Simulation summary

bare monoclinic ZrO2(-111) substrate, ordered monolayer of the amine C18H39N (R-NH2 → RNH2*, R = octadecyl), packing density 2.25 molecules/nm², 1 per supercell by rev-vdW-DF2 (remark: not checked against measurements) → grafting energy per molecule from the vapour onto the ungrafted surface (favourable when negative) -2.78 eV, reaction energy per unit area relative to the uncoated surface and gas-phase molecules (negative = favorable) -6.3 eV/nm²
product-side complex along the gas-phase abstraction path from TiF4 + SiH3 to TiF3 + SiH3F, spin-1/2 state by r2SCAN-D4//ωB97X-D3(BJ) (remark: not checked against measurements) → ΔH_298 with respect to the isolated reactants -60.2 kJ mol⁻¹
low-cristobalite SiO2(101) (single-silanol coverage: 4.9 nm⁻²), band of the Si-O stretch of OH bonded to Si (mixed with the bend of OH bonded to Si; motion of the slab's own bonds; 3 modes per cell) at the reacting site before the step O-H* + SiMe2(NMe2)2 → O-SiMe2(NMe2)* + HNMe2, cell area 1.6 nm² by rev-vdW-DF2 (remark: not checked against measurements) → IR intensity per cell from the dynamic dipole normal to the surface 290 km/mol
dissociation of adsorbed CH3C(CH2)C(CH2)(CH3)O into adsorbed CH3C(CH)C(CH2)(CH3)O and H on Ru(0001) by RPBE//rev-vdW-DF2 (remark: not checked against measurements) → Δ_rE for separately adsorbed species -0.16 eV
gas-phase dissociation Ru(C6H6)(cod) → Ru(C6H6) + cod, cod: 1,5-cyclooctadiene by ωB97M-V//ωB97X-D3(BJ) (remark: not checked against measurements) → dissociation energy at 0 K 3.49 eV
non-crystalline HfO2 with 6.7 surface OH groups per square nanometer, HfCl4 adsorbed on a full inhibitor layer of butylamine (bound by BuNH2 + OH* → C4H10N* + H2O; 4.2 per nm²), 1.19 nm² supercell by ωB97M-V//r2SCAN+rVV10 (remark: not checked against measurements; it binds more strongly between the inhibitors; one patch of a glass that a learned potential made) → molecular adsorption energy (negative if bound) -0.99 eV
hydroxylated α-Al2O3(0001), with 15.3 bridging OH per nm², band of the Al-O stretch of OH bonded to two Al (mixed with the motion of the slab's own bonds; 2 modes per cell) at the reacting site after the step O-H* + O-HfCl3* → (O)2HfCl2* + HCl (earlier: HfCl4 binds at O-H and loses Cl as HCl), 1.4 nm² cell by rev-vdW-DF2 (remark: not checked against measurements; the product may have lower forms; less sure, as it couples to atoms that were held) → IR intensity per cell from the dynamic dipole normal to the surface 15 km/mol
Mo(NH2)2⁺ + NH2 + 2e⁻ channel in electron ionization of gas-phase Mo(NH2)3 by B2GP-PLYP-D3(BJ)//ωB97X-D3(BJ) (remark: not checked against measurements) → thermodynamic threshold energy at 0 K 10.41 eV
otherwise clean Si(001)-2×1, with one Ge atom in the nearest like top site that isn't bonded to the site, reaction Cl* + H* → HCl(g) (recombinative desorption) at the two atoms of one dimer (Si-Cl and Si-H), 2.36 nm² cell by RPBE//r2SCAN+rVV10 (remark: not checked against measurements) → energy of reaction to the separated products 2.29 eV
gallium nitride, H–N defect pair (H(i)–N(i)), charge 0, atom: N with 1 N at 1.44 Å and 2 Ga at 1.86 Å, bonded to the defect's own N by r2SCAN ΔSCF (remark: such values missed their lab check) → binding-energy shift of the N 1s photoemission peak from its position in the defect-free material -0.07 eV, N 1s initial-state CLS vs. defect-free bulk -0.48 eV, screening contribution to the N 1s binding-energy shift with respect to the pristine crystal 0.41 eV
Rh(110) with one top-layer Rh atom replaced by N, N displaced from the lattice site after relaxation by RPBE on rescaled rev-vdW-DF2 geometries (remark: the same calculation in rev-vdW-DF2 missed its lab check on pure metals; metastable, as the impurity lies lower away from the site) → substitutional impurity formation energy (μ_N set by gaseous NH3 minus 3/2 H2, μ_Rh by bulk solid Rh) 1.58 eV, seg. energy (ref. like site at depth 5.2 Å, negative favors this site) -1.97 eV
the third transition state in the aqueous oxidation of the Si-Si bond of SiH(SiH3)F-SiH3 (a cluster model of silicon) by HO2⁻, 3 further explicit waters, etchant at 1 mol/L, multistep oxidation; at this point: Si-O forms and Si-O breaks by B3LYP-D4/C-PCM → length of the Si–Si bond to the leaving group 2.337 Å, modulus of the imaginary frequency ω_i 32 cm⁻¹, length of the forming Si–O bond 2.872 Å, ∠(forming bond, bond to LG) 45 degrees
the gas-phase reaction AlEt3(NHMe2) → AlEt3 + HNMe2 by ωB97M-V//PBE0-D3(BJ) (remark: this method missed its lab check) → bond dissociation enthalpy (BDE) at 298 K 118.4 kJ mol⁻¹, reaction Gibbs free energy at 298 K and 1 bar 64 kJ mol⁻¹, reaction Gibbs free energy at 500 K and 1 bar 28 kJ mol⁻¹, reaction Gibbs free energy at 700 K and 1 bar -6 kJ mol⁻¹
amorphous Si36O75H6 cell representing SiO2 with one OH per six silicon atoms, reaction Si-OH + H2O → Si-OH + H2O of one molecule with one Si-OH bond, at one 1.62 Å bond picked as typical, with the attacked Si bonded to 4 O, and the leaving O to 1 H and 1 Si at an angle of 118° to the bond, before the molecule comes by r2SCAN+rVV10 (remark: the glass is a bond-switching model) → net Bader charge of the silicon atom under attack 3.26 e, net Bader charge on the departing O -1.46 e
isolated Ta atom on substrate-free 1T-SnS2 single layer with a cross-layer S vacancy pair on nearest-neighbour top and bottom sites by r2SCAN+rVV10 (remark: not checked against measurements; a trap on the path costs more to leave) → trans-sheet penetration energy barrier measured from the as-landed position 1.03 eV
an isolated pair of neutral Ir and Tl atoms, lowest electronic state found, relative to the separate atoms by scalar-relativistic r2SCAN (remark: not checked against measurements; lacks spin-orbit coupling, which matters here) → interatomic potential at 2 Å 1.608 eV, interatomic potential at 2.2 Å -1.272 eV, interatomic potential at 2.4 Å -2.503 eV
non-crystalline TiO2 with 4.1 surface OH groups per square nanometer, HfCl4 adsorbed on a full inhibitor layer of (dimethylamino)trimethylsilane (bound by SiMe3(NMe2) + H* → SiC3H9* + C2H7N; 3.4 per nm²), supercell area 1.46 nm², p_gas = 10 Pa by transition-state theory on rev-vdW-DF2//r2SCAN+rVV10 (remark: not checked against measurements; it binds more strongly between the inhibitors; one patch of a glass that a learned potential made; rates may be too high at low temperature; with estimated vibrations) → lg θ_eq for molecular adsorption at 250 °C, with no reactions considered -9.5
cubic molybdenum (Im-3m, no. 229), substitutional Si impurity (Si(Mo)) by DFT (r2SCAN) → Si Bader charge -0.55 e, magnetic moment on the Si atom 0.0 μ_B, Ω_rel -3.7 Å^3, d_min(Si-Mo) 2.73 Å
tetragonal ZrO2:Sc,Ta (P42/nmc, 3.12% Sc and 3.12% Ta relative to all cations), zero stress, one Zr30ScTaO64 special quasirandom structure (SQS) by r2SCAN+rVV10 → effective number of nearest neighbors of O 3.3, mean O bond length 2.147 Å
the gas-phase reaction BiH2(NMe2) → BiH3 + MeN=CH2 by ωB97M(2)//PBE0-D3(BJ) (remark: not checked against measurements) → ΔrH(298 K) 68.1 kJ mol⁻¹
β-silicon nitride, N-site S (S(N)), N site with 3 Si ligands, mean bond length 1.74 Å, net spin moment 1 μB when the charge is -2 and 0 μB when it is -3, metastable geometry at charge -3 by DD-r2SCAN (remark: it has rearranged away from the named sites; one charge is never the lowest (negative U)) → configuration coordinate displacement ΔQ for the -2/-3 transition 2.46 amu^½ Å, largest atomic displacement between the -2 and -3 charge states 0.26 Å
TiO2 in the rutile structure with Ti partially replaced by Ga and Ta (1 and 1, respectively, in 16 formula units), lowest arrangement found, stress-free, space group Fmmm by r2SCAN+rVV10 (remark: not checked against measurements) → mean titanium–ligand distance 1.954 Å, shortest nearest-neighbour bond length at Ti sites 1.889 Å, effective number of neighbours coordinating titanium 5.9, maximum Ti displacement from the ideal position 0.08 Å, mean tantalum–ligand distance 1.976 Å, shortest nearest-neighbour bond length at Ta sites 1.970 Å
amorphous In-Ga-Zn-O (In:Ga:Zn = 2:3:1), O atom (bonded to 2 Ga and 1 Zn; 3.05 Å from the defect) at an O vacancy (charge +2; the missing O was bonded to 1 In and 2 Ga; nearest metals Ga at 2.2 Å, In at 2.3 Å, Ga at 2.4 Å, Ga at 3.4 Å and Zn at 3.5 Å) by LAK on r2SCAN geometries (remark: such values missed their lab check; a learned potential made the glass) → ¹⁷O quadrupolar coupling constant C_Q 5.02 MHz
bare Cu(111) slab, (cyclopentadienyl)tris(dimethylamido)hafnium adsorbed on a full inhibitor layer of benzotriazole (bound by benzotriazole → C6H4N3* + ½ H2; 4.7 per nm²), supercell area 1.48 nm², p_gas = 10 Pa by transition-state theory on optB88-vdW//r2SCAN+rVV10 (remark: not checked against measurements; with estimated vibrations) → lg θ_eq for molecular adsorption at 250 °C, with no reactions considered -8.2